PBEsol gives a slab cut parallel to the (0001) plane of Ni (~10 Å thick, outermost Ni replaced by Co) a DOS near E_F (about ±0.2 eV) of 1.390 states/eV per atom, a spin polarization near E_F of -77.04 % and a max. atomic spin moment m_s of 1.753 Bohr magnetons. PBE predicts that In2PSb (R3m) has a DOS near E_F (about ±0.4 eV) of 0.057 states/eV per atom. MACE-MPA-0 (machine-learned potential) predicts that monoclinic IrPd2Ni5Si8 (Pm, No. 6) has an isotropic shear modulus μ (Hill approximation) of 68.67 GPa and a modulus of elasticity (Hill average) of 180.3 GPa. SevenNet-0 (machine-learned potential) predicts that a neutral Ga interstitial in GaAl5N6 (Cm) (36-atom cell, from the pure elements) has an energy of formation of 7.4 eV. LDA gives the (001) facet of orthorhombic TiO2 (Pnma, No. 62) (d_slab = 9.1 Å) a computed electronic band gap of 2.3 eV. Experiment gives bulk TiO2 (phase not stated) a band gap of 3.0 eV (298 K). PBE+D3(BJ) predicts that a two-dimensional structure of monoclinic HfZrS2Te2 (Pm, No. 6) (thickness 1 layer) (remark: doubtful) has a vacuum work function of 4.6 eV. PBE predicts that the (110) surface of InBi (F-43m) (7.3 Å film) has a specific surface energy of 0.3 J/m2. PBEsol gives the (110) facet of CuAu-type NiPt (d_slab = 5.7 Å) an average nearest-neighbor distance of 2.559 Å, a slab thickness d between the centres of the outermost atoms of 3.714 Å and a minimum interatomic distance of 2.542 Å. LDA predicts that cubic Ta3SiC4 (P-43m, No. 215) has a DOS near E_F (about ±0.4 eV) of 0.555 states/eV per atom. PBE+D2 gives trigonal Nb3Mo3Al2C4 (P-3m1, No. 164) (remark: doubtful: it includes the strain energy of another functional's geometry) a formation enthalpy of -0.4 eV/atom. WC gives orthorhombic CuSeS (Pca21, No. 29) a DOS near E_F (about ±0.4 eV) of 0.559 states/eV per atom. PBE gives a neutral P vacancy defect (VP) (site 2 of 4) in trigonal Ga3AlP4 (P3m1, No. 156) (32-site supercell) a mean outward NN displacement Δr around the defect of -0.091 Å and a maximum host-atom displacement of 0.255 Å. HSE06 predicts that the (100) facet of tetragonal SnGeO4 (P-421m, No. 113) (d_slab = 4.7 Å) has a computed direct gap E_g,dir of 4.154 eV. PET-OMAD-S (machine-learned potential) gives cubic Si3As4 (P-43m, No. 215) a formation enthalpy of 0.0 eV/atom. revPBE predicts that a substitutional Cl impurity at the Te site (ClTe) (site 1 of 2) in hexagonal ScTe (P63/mmc, No. 194) (x_Cl = 25%) has a DOS near E_F (about ±0.4 eV) of 0.845 states/eV per atom. MACE-MPA-0 (machine-learned potential) predicts that neutral Au on the Sb site (AuSb) in orthorhombic AuBeSb (Cmc21, No. 36) (supercell size: 24 atoms, reference: pure elements) has an energy of formation of 0.6 eV.